Calculated properties

| Formula | Symmetry | Method | ΔH<sub>f</sub> [eV per atom] |
|---|---|---|---|
| CdZnPN<sub>3</sub> | P2<sub>1</sub> | HSEsol | -0.40 |